First-principles data

With scalar-relativistic r2SCAN, we obtain for an isolated system of one neutral zirconium atom and one neutral antimony atom (positive sign corresponds to δ+ on Sb, lowest electronic state obtained) a dipole moment (1.4 Å apart) of -1.85 D, a dipole moment (1.5 Å apart) of -1.78 D, a dipole moment (1.6 Å apart) of -0.67 D, a dipole moment (1.8 Å apart) of -2.11 D, a dipole moment (2 Å apart) of -3.52 D and a dipole moment (2.2 Å apart) of -4.47 D.
With r2SCAN+rVV10, we obtain for Sr-doped anatase TiO2 with 1 Sr substituting for Ti and 1 oxygen vacancy per 16 formula units (stress-free Pm cell, most stable ordering found, in the frame of the ideal anatase cell with a ≤ b) (remark: not checked against measurements; the cell is polar, so this may be a frozen ferroelectric's response; includes local shifts around the defects) an ionic polarization from formal charges of 6.8 μC/cm².
Calculations on TiO2:Ga (rutile, 2 Ga_Ti + 1 V_O in 16 f.u.) (stress-free monoclinic cell (Cm), most stable ordering examined, axes of the rutile prototype with a ≤ b, constant-strain values for one domain at 0 K) with r2SCAN+rVV10 with PBEsol's Born charges and ε∞ (remark: this method missed its lab check; a very soft mode makes the permittivity uncertain along one axis; functionals disagree on how polar it is; the cell is polar, so this may be a frozen ferroelectric's response; undoped rutile TiO2 comes out much too soft) yield a mean static permittivity of 262, a static permittivity along a of 145, a static permittivity along b of 145 and a static permittivity along c of 496.
Calculations on one impact of a neutral 25 eV Ar atom on uncovered Ru(0001) substrate (normal incidence, aimed 0.1 Å from the topmost Ru atom, impact parameters 0.10 Å to top-layer Ru and 1.48 Å to Ru lying 2.0 Å below the top, slab temperature 0 K, at maximum force on the projectile) with PBEsol on r2SCAN geometries (remark: not checked against measurements; one trajectory, not a mean) yield a potential energy (relative to the slab at rest and the projectile far away) of 18.06 eV.
Calculations on Os at the Hf position in monoclinic hafnium oxide (total magnetic moment 1 μB for q = +3 and 2 μB for q = +2) with DD-r2SCAN + one-dimensional multiphonon theory with HSE06 coupling (remark: the host also self-traps holes; the repulsion is overstated; such values missed their lab check badly, and real capture can be far faster) yield a direct multiphonon capture cross-section at 300 K (hole capture at charge +2) of 5.1e-23 cm².
With ωB97M-V//r2SCAN+rVV10, we obtain for the reaction Ge2H5* → GeH* + GeH4(g) (elimination from an adsorbed fragment; the group's GeH3 leaves with one of its own H atoms) at two bonded surface atoms (Si-Ge2H5 and Si-H) on otherwise hydrogen-covered silicon (110) surface (1.25 nm² surface cell) (remark: not checked against measurements) an activation barrier of 1.66 eV, a reverse barrier (from the adsorbed products) of 0.30 eV and an overall barrier (largest rise from any state to a later one, desorption included) of 1.77 eV.
With RPA@PBEsol//r2SCAN+rVV10, we obtain for atomic H adsorbed on bare θ-TaN(0001), ending in Ta (coverage 1.12 per nm²) (remark: not checked against measurements; the surface is metastable, as it has a lower form) an adsorption energy (negative if bound) of -3.66 eV.
Calculations on the gas-phase dissociative electron attachment e⁻ + MoF5(NHtBu) → MoF4(NHtBu)⁻ + F with r2SCAN-D4//ωB97X-D3(BJ) (remark: not checked against measurements) yield a thermochemical threshold energy at 0 K of 1.54 eV.
Calculations on the first transition state in the aqueous oxidation of the Si-H bond of SiH2(GeH3)-H (a cluster model of SiGe) by peracetic acid (3 further explicit waters, etchant at 1 mol/L, multistep oxidation; at this point: Si-O forms and 2 H transfers) with B3LYP-D4/C-PCM yield a Si-H distance (bond to the leaving group) of 1.491 Å, a magnitude of the imaginary frequency of 372 cm-1, a Si-O distance (forming bond) of 2.015 Å and an angle between the forming bond and the bond to the leaving group of 79 degrees.
With PBE0-D3(BJ) on r2SCAN+rVV10 geometries, we obtain for the reaction Si-N + CH3OH → Si-OCH3 + H-N of one molecule with one Si-N bond in hydrogenated amorphous silicon carbon nitride (SiCN:H) with 39 at.% H (model composition Si36N22C28H54) (one scissile bond of 1.79 Å chosen for a low-energy product, 4 N around the attacked Si, 3 Si around the leaving N at 112° and 127° to the scissile bond) (remark: barely checked against measurements; the glass is a bond-switching model; probably about 0.2 eV too low, to judge by coupled cluster on molecules) a transition-state energy (relative to the free gas and the empty glass) of 3.30 eV and an activation barrier (from the molecule's lowest state beside the bond) of 3.80 eV.
Calculations on thermal ALD of Mo on Mo(110) using Mo(CH2CHCHCH2)3 and H2 (doses: 10 Pa for 2 s then 100 Pa for 10 s, with 5 s purges) with a mean-field microkinetic model on optB88-vdW//rev-vdW-DF2 (worse than guessing on published processes) (remark: this model missed its lab check; the precursor already loosens a ligand as it lands; the model has no sink for the precursor's carbon, so any that stays limits growth; no growth of Mo, with solid C favoured; that may be false, as this functional puts deposition too far uphill) yield a net Mo growth per cycle (200 °C) of 0.00 atoms/nm², a net Mo growth per cycle (300 °C) of 0.0052 atoms/nm² and a net Mo growth per cycle (400 °C) of 0.015 atoms/nm².
Calculations on polar orthorhombic (Pca21) Hf0.5Zr0.5O2 with La on 6.25% of the cation sites and compensating vacancies on 1.56% of the O sites ((111) film at -1% biaxial strain, one quasi-random Hf15Zr15La2O63 cell, lowest unconstrained path found for polarization reversal in 32 formula units) with PBEsol (remark: not checked against measurements) yield a switching barrier of 38.1 meV per formula unit.
Calculations on the reaction Si-O + H2O → Si-OH + H-O of one molecule with one Si-O bond in ZrSiO4 with an amorphous structure (arithmetic mean across 3 typical bonds) with r2SCAN+rVV10 (remark: barely checked against measurements; a learned potential made the glass; probably about 0.2 eV too low, to judge by coupled cluster on molecules; the search is unsure in glasses with a metal; at some sites the attacked bond doesn't fully break; at some sites a higher saddle may lie on the way; at some sites the H passes by way of another atom) yield a transition-state energy (relative to the free gas and the empty glass) of 1.09 eV.
Calculations on wurtzite AlN with Mg on 8.33% of the cation sites and O on 8.33% of the anion sites (stress-free, one quasi-random Al44Mg4N44O4 cell, single domain) with PBEsol (remark: the same calculation in r2SCAN+rVV10 missed its lab check) yield a piezoelectric constant d33 of 7.2 pm/V, a piezoelectric constant d31 of -3.0 pm/V, a piezoelectric constant d15 of -3.4 pm/V and a piezoelectric constant d33,f of a clamped film (along c) of 5.23 pm/V.
Calculations on HfCl4 adsorbed on a full inhibitor layer of (dimethylamino)trimethylsilane (bound by SiMe3(NMe2) + H* → SiC3H9* + C2H7N; 0.7 per nm²) on methylated amorphous SiO2 with 2.8 × 10¹⁴ Si-CH3/cm² and 1.4 × 10¹⁴ OH/cm² (SiOCH model) (1.45 nm² supercell) with ωB97M-V//r2SCAN+rVV10 (remark: not checked against measurements; one patch of a glass that a learned potential made; the slab may have a lower form) yield a molecular adsorption energy (negative if bound) of -0.50 eV.
Calculations on hexagonal close-packed titanium with LAK (remark: not checked against measurements; the lattice has imaginary phonons at 295 K in one or more functionals) yield a Fermi surface area summed over both spins of 24.9 Å⁻², a mean Fermi velocity of 3.87 ×10⁵ m/s and a density of states at the Fermi level of 0.722 states/(eV atom).
With ωB97M-V//r2SCAN+rVV10, we obtain for the reaction Al* + 3 F* + Sn(acac)2(g) → Al vacancy + AlF2(acac)(g) + SnF(acac)(g) at a top Al atom (originally bonded to 3 O and 3 F) on fluorinated α-Al2O3(0001), with 15.3 F per nm² (1.37 nm² cell) (remark: r2SCAN+rVV10 missed its lab check on which materials etch) an overall reaction energy per atom removed of 3.31 eV.
With r2SCAN, we obtain for a Zn atom (bonded to 5 O; 3.93 Å from the defect) at interstitial H (charge -1; as a hydroxyl; nearest metals In at 2.3 Å, Ga at 2.5 Å, In at 2.5 Å, Ga at 2.8 Å and Zn at 3.0 Å) in amorphous InGaZnO4 (cooled at 3 K/ps) (remark: such values missed their lab check; a learned potential made the glass; metals trap two of the electrons, and in HSE06 such forms are almost never as stable as charge +1) a quadrupole coupling C_Q of ⁶⁷Zn of 23.7 MHz and a field-gradient asymmetry η of 0.40.
Calculations on a neutral Si vacancy defect in tungsten disilicide (No. 139) (Si chemical potential set to that of the pure element) with r2SCAN+rVV10 on rescaled r2SCAN geometries (remark: not checked against measurements; vacancy energies converge slowly with the cell's size in this crystal) yield a formation energy of 2.06 eV.
With RPBE, we obtain for Mn segregated to the coincidence interface between Cu(111) and Al-terminated wurtzite AlN(0001) (solute coverage 1 atom per 0.72 nm², 13:9 coincidence cell, 13.9° rotation, AlN strained -2.2% and -2.2%) (remark: the same calculation in r2SCAN missed its lab check; an idealized interface, with no sites tried inside the AlN; the host has moments that may be an artifact; the conductor would break within itself first; includes a transfer of charge that parted faces wouldn't have) a Rice-Wang change in the work of separation per solute atom (negative if embrittling) (solute on the AlN fracture surface) of 0.36 eV.
Calculations on Ba2BiSb2 (No. 71) (crystal structure from r²SCAN, cell edges a, b, c in order of increasing length) with PBEsol (remark: without dispersion, so weakly bound layers or chains may lie too far apart) yield a mean Fermi velocity of 7.19 ×10⁵ m/s.
Calculations on a shorted MIM structure with VN(001) plates and a (001)-oriented P4mm PbTiO3 insulator (17 cation planes thick, ending in TiO2, rock-salt VN strained to fit the film, abrupt single-domain model, planes counted from the interface that the polarization points away from) with r2SCAN+rVV10 (remark: not checked against measurements; the electrode is strained by up to 5.3%) yield a density of states at the Fermi level in cation plane 13 of 0.47 per eV per cation, a density of states at the Fermi level in cation plane 14 of 0.0058 per eV per cation, a density of states at the Fermi level in cation plane 15 of 0.60 per eV per cation, a density of states at the Fermi level in cation plane 16 of 0.0049 per eV per cation and a density of states at the Fermi level in cation plane 17 of 0.072 per eV per cation.
With r2SCAN on r2SCAN+rVV10 geometries, we obtain for a freestanding (011)-oriented Hf0.5Zr0.5O2 thin film 12 cation layers thick, cut from the ferroelectric orthorhombic Pca2_1 phase (c-axis polarization, plane-by-plane Hf/Zr alternation, 1 extra F⁻ on the + surface and as many F in place of O on the − surface per 37 Å² cell) (remark: not checked against measurements) a surface energy (mean of both faces, relative to the crystal and free HF and H2O at 0 K) of 0.95 J/m2, an energy relative to the bulk monoclinic (P21/c) phase and free HF and H2O at 0 K of 239.4 meV per cation, an energy of the crystal that it was cut from relative to the bulk monoclinic (P21/c) phase of 54.6 meV per cation and a vacuum level at the polarization's positive face minus that at its negative face of 2.20 eV.
Calculations on pyridine adsorbed on β-Si3N4(0001) with 6.0 NH2 and 6.0 NH per nm² (associative (non-dissociative) adsorption at 0.67 nm⁻²) with CCSD(T)-corrected RPA+rSE//r2SCAN+rVV10 (remark: not checked against measurements) yield an adsorption energy (negative if bound) of -0.37 eV.
Calculations on the reaction Si-H + HF → Si-F + H2 of one molecule with one Si-H bond in silicon-rich hydrogenated amorphous silicon nitride (SiN:H) with 13% H (modelled as Si52N56H16) (at one 1.48 Å bond picked as typical, with the attacked Si bonded to 1 H, 2 N and 1 Si, and the leaving H to 1 Si, before the molecule comes) with r2SCAN+rVV10 (remark: the glass is a bond-switching model) yield a Bader charge of the attacked Si of 1.90 e and a Bader charge of the leaving H of -0.66 e.
With transition-state theory on ωB97M-V//r2SCAN+rVV10, we obtain for the reaction Ge2H6(g) → GeH3* + GeH3* (dissociative adsorption; GeH3 goes to the Si atom and GeH3 to the C atom) at the two atoms of one dimer (bare Si and bare C) on otherwise H-covered Si(001)-2×1 (2.36 nm² cell) (remark: r2SCAN+rVV10 missed its lab check on barriers) a log10 of the rate of crossing the barrier in s⁻¹ (from the gas at 1 Torr, per free site, 400 °C) of 0.1, a log10 of the rate of crossing the barrier in s⁻¹ (from the gas at 1 Torr, per free site, 600 °C) of 0.5, a log10 of the rate of crossing the barrier in s⁻¹ (from the gas at 1 Torr, per free site, 800 °C) of 0.8, a log10 of the rate of crossing the barrier in s⁻¹ (from the gas at 1 Torr, per free site, 1000 °C) of 1.1, a log10 of the rate constant of crossing the barrier in s⁻¹ (from the adsorbed state, 400 °C) of 8.0 and a log10 of the rate constant of crossing the barrier in s⁻¹ (from the adsorbed state, 600 °C) of 8.9.
Calculations on one impact of a neutral 5 eV H atom on uncovered Cu(111) substrate (incident perpendicular to a 0 K slab, targeted 0.1 Å from the uppermost Cu atom, undeflected path passing 0.10 Å from a top Cu atom and 1.36 Å from one 2.1 Å below the top, depths positive below and negative above the uppermost host atom) with r2SCAN molecular dynamics (remark: the total energy wasn't well conserved; one trajectory, not a mean; leaves out the loss to the electrons, which may be larger) yield a kinetic energy of the projectile (at 10.3 fs) of 5.87 eV.
Calculations on the initial uptake of tetrakis(dimethylamido)hafnium after the inhibitor trimethoxy(propyl)silane (100 Pa; a layer with a one-molecule gap in each cell wherever it stays) on clean Pt(111) vs. amorphous HfO2 with 6.7 OH/nm² (at 10 Pa precursor) with transition-state theory on r2SCAN+rVV10 (no better than guessing on published processes) (remark: this method missed its lab check on sticking probabilities; first steps on ideal surfaces, not a film's selectivity; one patch of a glass that a learned potential made; the limits are for a further step that takes 1 s or no time; this approach missed its lab check on selectivity; uptake on Pt(111) is rough) yield a lower limit of log10 of the uptake rate on Pt(111) over that on HfO2 (150 °C) of 4.1 and a upper limit of log10 of the uptake rate on Pt(111) over that on HfO2 (150 °C) of 11.6.
With PBE0-D3(BJ)/SMD//B3LYP-D4 with 12 explicit outer waters, we obtain for the ligand-exchange equilibrium [Ge(OH)5]⁻ + H2O2 ⇌ [Ge(HO2)(OH)4]⁻ + H2O in water (ligand, in any protonation state: peroxide) (remark: not checked against measurements, and ωB97M-V/SMD's mean absolute error on binding constants is 1.8 log units) a log10 of the equilibrium constant at 25 °C of 2.2.
With optB88-vdW//rev-vdW-DF2, we obtain for H2O(ad) + O(ad) → 2 OH(ad) on RuAl(100) (Al termination) (remark: not checked against measurements) a reaction energy (each species adsorbed separately) of -1.05 eV.
With r2SCAN-D4//ωB97X-D3(BJ), we obtain for the gas-phase dissociative ionization e⁻ + InHEt → InH⁺ + C2H5 + 2 e⁻ (remark: not checked against measurements) a thermochemical threshold energy at 0 K of 8.76 eV.
Calculations on t-phase HfO2 (space group P42/nmc) with 6.25 cation% Y and 6.25 cation% Nb (polar-phase (001) in-plane lattice, ε∥ = -2%, this phase in its lowest-energy epitaxial orientation, single quasirandom Hf28Y2Nb2O64 supercell) with r2SCAN+rVV10 (remark: this method missed its lab check; the tetragonal cell is distorted, and is tetragonal only on average) yield a mean static permittivity (at fixed strain) of 35.6, a static permittivity normal to the film (at fixed strain, with its fourfold axis along the film's normal) of 18.5, a lowest principal static permittivity (at fixed strain) of 18.3, a middle principal static permittivity (at fixed strain) of 33.4 and a highest principal static permittivity (at fixed strain) of 55.2.